First-principles data

ωB97M-V/SMD//B3LYP-D4 gives the aqueous cleavage of the Si-H bond of Si(SiH3)2(OH)-H (a cluster model of silicon) by water (helped by H3PO4) (3 further explicit waters, etchant at 1 mol/L, associative path) (remark: this method missed its lab check; in ωB97M-V/SMD it lies below a neighboring minimum, so is no barrier from that side) a Gibbs energy of the second transition state relative to the separated reactants (H transfer, 25 °C) of 103.9 kJ/mol.
HSE06 predicts that an O vacancy near the interface in Hf0.5Zr0.5O2/SiO2/Si(001) (2.2 Å into the amorphous SiO2 from interface 4, the lower (001) face of Si against SiO2, at a site bonded to 2 Si, Fermi level at the VBM of Si, against O2 molecules) (remark: one site in one model; a nearby site is lower; a lower state of another sort isn't counted; not checked against measurements) has a formation energy (charge +2) of 6.19 eV.
HSE06 on r2SCAN+rVV10 geometries predicts that Dy-substituted GaN in the zinc blende structure, with a Dy cation site fraction of 4.17% (stress-free, one quasi-random Ga46Dy2N48 cell) (remark: not checked against measurements; 4f levels left out) has a highest filled level relative to the wurtzite phase's (aligned at the anions) of 0.01 eV and a lowest empty level relative to the wurtzite phase's (aligned at the anions) of -0.18 eV.
r2SCAN predicts that BAs (space group F-43m) doped with 5.7×10²⁰ cm⁻³ Si occupying 1.56% of the B sublattice (periodic array of neutral dopants, at the undoped r2SCAN lattice) (remark: not checked against measurements) has a change from spin-orbit coupling in the Fermi level's depth in the band (undoped host with as many electrons in rigid bands) of -0.001 eV.
r2SCAN gives polar o-ZrO2 co-doped on the cation sublattice with Sr (3.12%) and Ta (6.25%) (stress-free, one quasi-random Zr29Ta2SrO64 cell, uniform polarization reversal with the polar and spacer layers swapping roles) (remark: not checked against measurements) a switching barrier of 35.7 meV per formula unit, an energy of the reversed state relative to the start, with the dopants left in place of -0.1 meV per formula unit and a spontaneous polarization (half the charge switched along c) of 51.3 μC/cm².
r2SCAN+rVV10 gives originally adsorbate-free NiSi(010) (space group setting Pnma, shortest cell edge b) after an uptake of 3.5 S atoms/nm² (1.13 nm² cell) (remark: a rebuilt layer, which a real surface needn't reach; from a provisional projection; the starting surface has a lower form) a mean ICOHP of the intact back bonds to Ni, Si before the modification (surface Si bonded to 1 S of the added atoms) of -2.22 eV and a mean ICOHP of the intact back bonds to Ni, Si after the modification (surface Si bonded to 1 S of the added atoms) of -2.18 eV.
r2SCAN+rVV10 gives the band of the umbrella of CH3 bonded to Si (3 modes per cell) at the reacting site after the step N-H* + SiMe3(NMe2) → N-SiMe3* + HNMe2 on GaN(10-10), with one NH2 on each top Ga and one H on each top N (1.0 nm² cell) (remark: the product may have lower forms) a harmonic wavenumber (intensity-weighted mean) of 1261 cm-1 and a harmonic wavenumber with D in place of H of 1002 cm-1.
r2SCAN gives a Ga atom (bonded to 4 O; 3.38 Å from the defect) at an O vacancy (charge 0; the missing O was bonded to 1 In and 2 Ga; nearest metals Ga at 1.7 Å, In at 1.8 Å, Ga at 2.4 Å, Ga at 3.4 Å and Ga at 3.4 Å) in amorphous InGaO_x (In/Ga = 1/2) (remark: not checked against measurements; a learned potential made the glass; it may ionize in a larger cell; with the core hole its sign may differ) an initial-state Ga 1s binding-energy shift (relative to its element's mean in the defect-free film) of -0.32 eV and an initial-state Ga 1s binding-energy shift (relative to the same atom without the defect) of -0.16 eV.
RPBE on r2SCAN geometries predicts that Li on Ru's site in amorphous Ru50Ti50 (mean over sites) (remark: not checked against measurements; a learned potential made the glass; sites were chosen for an easy hop of the host's atom) has a binding energy to a neighbouring Ru vacancy (positive if they attract) of -0.28 eV.
binary-encounter-Bethe (BEB) theory on G0W0 levels//ωB97X-D3(BJ) predicts that gaseous SiH4 (name: silane) (remark: not checked against measurements) has an electron energy at the peak of the ionization cross section of 60 eV.
r2SCAN predicts that an O atom (bonded to 3 Ga; to 4 Ga without the defect; 2.25 Å from the defect) at an O vacancy (charge +2; the missing O was bonded to 3 Ga; nearest metals Ga at 2.0 Å, Ga at 2.1 Å, Ga at 2.7 Å, Ga at 2.7 Å and Zn at 3.2 Å) in amorphous GaZnO_x (Ga/Zn = 5/1) (remark: such values missed their lab check; a learned potential made the glass) has a quadrupole coupling C_Q of ¹⁷O of 5.15 MHz and a field-gradient asymmetry η of 0.61.
r2SCAN predicts that vacancy-mediated migration of In in TiB2 (titanium boride) (P6/mmm) (on Ti's site, paired with a vacancy of Ti) (remark: not checked against measurements; activation energies built on it missed their lab check) has a migration barrier (within the (001) plane) of 5.69 eV, a upper bound on the migration barrier (in all three dimensions) of 8.79 eV and a top of the highest hop in which the guest moves (above the lowest guest-vacancy pair) of 1.22 eV.
rev-vdW-DF2//r2SCAN+rVV10 predicts that the reaction ScBr* + 2 F* → Sc vacancy + ScF2Br(g) at a top Sc atom (originally bonded to 6 F) on ScF3(100) surface at a six-coordinate site (1.62 nm² cell) (remark: not checked against measurements; includes a rearrangement of the surface; the vacancy's form may be peculiar to r2SCAN+rVV10) has a desorption energy of the etch product of 4.40 eV.
DD-r2SCAN gives Ga on Al's site next to a vacancy of Al in wurtzite AlN (P63mc) (net spin 2 μB at charge +1 and 3 μB at charge 0) (remark: may be a broken-symmetry spin state; the carrier changes its orbital on the way; such barriers missed their lab check, and real ones can be far lower) a classical capture barrier from the configuration-coordinate curves (hole capture at charge 0) of 0.38 eV and a Marcus capture barrier (hole capture at charge 0) of 0.53 eV.
PBEsol on r2SCAN geometries predicts that V in solid solution in ZrSi2 (zirconium silicide) (Cmcm) (rich limits set by the pure elements or spontaneous vacancies, ignoring other compounds) (remark: not checked against measurements) has an equilibrium activation energy of diffusion as an interstitial, from its most stable site (Zr-rich) of 3.69 eV and an equilibrium activation energy of diffusion as an interstitial, from its most stable site (Si-rich) of 4.35 eV.
r2SCAN on HSE06 geometries gives Mg on Ge's site in alpha-quartz GeO2 (P3121) (charge +2, spin 2, about C1 symmetry, nucleus: Mg with 5 O at 2.00 to 2.24 Å, part of the defect, 3.42 Å from the atom with the most spin) (remark: a lower, rearranged state exists; the ground state is unsure) a quadrupole coupling eQVzz/h of ²⁵Mg of -12.4 MHz and a net spin on the atom (in its Voronoi cell) of -0.010 electrons.